Formula	Symmetry	System	Theory	Remark	Result	lab value
β-OsP4 (001)	-	18.7 Å film	r2SCAN	-	mean nearest-neighbour distance 2.217 angstrom; slab thickness between the outermost nuclei 17.82 angstrom; shortest nearest-neighbor distance 2.157 angstrom	-
V2MnPd8	C2/m	-	PBEsol	doubtful	density of states within about 0.4 eV of the Fermi energy 0.894 states/eV per atom; spin polarisation of the electronic states near the Fermi level -16.44 %; isotropic shear modulus μ (Hill approximation) 74.91 GPa; polycrystalline Young's modulus (Hill) 199.0 GPa; maximum local spin moment 3.826 μ_B; νH 0.328	-
CdAs2	I4122	Ta-on-Cd substitution, 1 in 8	MS2	doubtful: the moment doesn't fit the electron count, so bands are partly filled on this k-mesh	total spin moment per cell 1.148 μ_B; maximum local spin moment 0.701 μ_B	-
monoclinic Ba2CoSi2O7	-	neutral Ba vacancy, 24-atom cell	PBEsol	-	total spin moment per cell 8 μ_B; maximum local spin moment 2.791 μ_B	-
VFe2Pt9	P4/mmm	neutral vanadium-on-Fe antisite, 48-atom cell	SOGGA11	-	density of states within about 0.4 eV of the Fermi energy 1.191 states/eV per atom; spin polarisation of the electronic states near the Fermi level -18.74 %; total spin moment per cell 34.17 μ_B; maximum local spin moment 3.305 μ_B	-
Bi2Ti4O11	P-1	P-on-O substitution (site 5 of 6), 1 in 22	HSE06	-	calculated largest eigenvalue gap in the neighborhood of the Fermi level 1.205 eV; calculated occupied-unoccupied gap 1.205 eV; total spin moment per cell 1 μ_B; maximum local spin moment 0.279 μ_B	undoped Bi2Ti4O11 (monoclinic, C2/c): optical gap = 3.24 eV (powder, UV-Vis diffuse reflectance)
Ni2Cu7	P-31m	neutral Ni-on-Cu antisite (next to 6 Cu and 6 Ni), 27-atom cell	r2SCAN	-	average outward relaxation of the first-neighbor shell around the defect -0.011 angstrom; largest displacement magnitude among host-lattice atoms 0.017 angstrom	-
Cu11Al	P-62m	Au-on-Cu substitution (site 4 of 4), 1 in 33	r2SCAN+SOC	doubtful: it includes the strain energy of another functional's geometry	substitution energy -0.08 eV	-
HfSbSe4	C2/m	-	r2SCAN+D3(BJ)	-	density of states within about 0.2 eV of the Fermi energy 0.311 states/eV per atom	-
ZrCu2Ga (110)	Fm-3m	8.7 Å film	HISS	-	density of states within about 0.2 eV of the Fermi energy 0.279 states/eV per atom	-
Ag8In3 (100)	C2/m	9.0 Å film	PBEsol	-	γ_surf 1.09 J/m2	-
Rh2Si (001)	Pnma	11.1 Å film	PBEsol	-	vacuum work function 4.82 eV	-